{"formula": "w-aluminum nitride", "case": "Zn_Al-Va_N, net spin moment: 0 μB for charge 0, 1 μB for charge -1", "xc": "HSE", "remark": "such values missed their lab check", "Franck–Condon shift dFC in charge state 0, from the geometry of charge state -1 [eV]": 0.88, "Huang–Rhys factor S for relaxation in charge state 0 from the geometry of charge state -1": 19, "effective harmonic phonon energy of the q = 0 potential energy curve in the 0/-1 configuration coordinate diagram [meV]": 40, "Franck–Condon shift dFC in charge state -1, from the geometry of charge state 0 [eV]": 0.82, "Huang–Rhys factor S for relaxation in charge state -1 from the geometry of charge state 0": 17, "effective harmonic phonon energy of the q = -1 potential energy curve in the 0/-1 configuration coordinate diagram [meV]": 41}
{"formula": "ordered Hf0.5Zr0.5O2", "sg": "Pc, No. 7", "case": "point defect Rh_Hf, overall spin moment 0 μB when the defect charge is -3, 1 μB when it is -4, metastable arrangement when it is -3", "xc": "DD-r²SCAN", "remark": "it has rearranged away from the named sites; a lower electronic state was found; one charge is never the lowest (negative U); such values missed their lab check", "Franck–Condon shift dFC in charge state -3, from the geometry of charge state -4 [eV]": 1.55, "Huang–Rhys factor S for relaxation in charge state -3 from the geometry of charge state -4": 45, "effective harmonic phonon energy of the q = -3 potential energy curve in the -3/-4 configuration coordinate diagram [meV]": 30, "Franck–Condon shift dFC in charge state -4, from the geometry of charge state -3 [eV]": 1.51, "Huang–Rhys factor S for relaxation in charge state -4 from the geometry of charge state -3": 58, "effective harmonic phonon energy of the q = -4 potential energy curve in the -3/-4 configuration coordinate diagram [meV]": 22}
{"formula": "monoclinic hafnia", "case": "N_O-N_O, 3-fold Hf-coordinated O site (mean distance 2.08 Å) and 3-fold Hf-coordinated O site (mean distance 2.08 Å), total magnetic moment 2 μB for q = +2 and 1 μB for q = +1", "xc": "HSE", "remark": "the spin is unsure; such values missed their lab check", "Franck–Condon shift dFC in charge state +2, from the geometry of charge state +1 [eV]": 1.28, "Huang–Rhys factor S for relaxation in charge state +2 from the geometry of charge state +1": 32, "effective harmonic phonon energy of the q = +2 potential energy curve in the +2/+1 configuration coordinate diagram [meV]": 35, "Franck–Condon shift dFC in charge state +1, from the geometry of charge state +2 [eV]": 1.24, "Huang–Rhys factor S for relaxation in charge state +1 from the geometry of charge state +2": 31, "effective harmonic phonon energy of the q = +1 potential energy curve in the +2/+1 configuration coordinate diagram [meV]": 34}